Computed values

amorphous phase of In-Ga-Zn-O with 2:1:1 cation stoichiometry, O atom (neighbours Zn at 2.07 Å (which has 4 O), In at 2.15 Å (5 O), In at 2.26 Å (5 O), In at 2.35 Å (6 O)), non-defective cell, melt-quench realization 5 by LAK ΔSCF on r2SCAN geometries (remark: not checked against measurements; a learned potential made the glass) => O 1s BE shift vs. mean O BE of the defect-free film -0.07 eV